Simulation summary

CuMoS2 in P2/c
functional: r2SCAN+rVV10
calculated least direct gap: 0.81 eV

TiGa2Sn2 in Immm
functional: r²SCAN
volume: 22 Å³ per atom

TeO2F2 in I41md
functional: HSE06
calculated band gap: 2.8 eV

Pt2Se in P42/nnm, spin-unpolarized
functional: r2SCAN+rVV10
density: 13.37 g/cm³
cohesive energy: 4.94 eV/atom
states at Fermi level: 0.395 per eV per atom

Zr3CoZn in Cmcm
functional: r²SCAN
volume: 19 Å³ per atom

Zn3Sb2As4 in I4122
functional: r2SCAN+rVV10
density: 5.88 g/cm³
energy above competing phases: 101 meV/atom
cohesive energy: 2.60 eV/atom

Ag5PO4 in P-1
functional: r2SCAN+rVV10
volume: 14 Å³ per atom

BeSi2Sb2 in C2
functional: r2SCAN+rVV10
volume: 23 Å³ per atom

NaCuCoSe2 in P3m1
functional: HSE06
calculated least direct gap: 1.00 eV

Co7Pd2S8 in R3m
functional: r²SCAN
net moment: 0.0 μB per atom

Ca3WInAs5 in P63/m
functional: r²SCAN
net moment: 0.0 μB per atom

Fe6Co2Al in P-3m1
functional: r²SCAN
volume: 12 Å³ per atom

InNb3O6 in P21/c
functional: r²SCAN
energy of formation: -2.5 eV per atom

NdMo2O7 in Pnma
functional: r²SCAN
remark: 4f moments left out
net moment: 0.0 μB per atom

CuSc3O6 in R3
functional: r²SCAN
remark: the magnetic order is undecided
largest atomic moment: 1.02 μB
magnetisation: 0.21 T
lead of parallel spins over the best other order: 0.0 meV per magnetic atom

Cu2NiCl6 in C2/m
functional: r2SCAN+U
bulk modulus: 17 GPa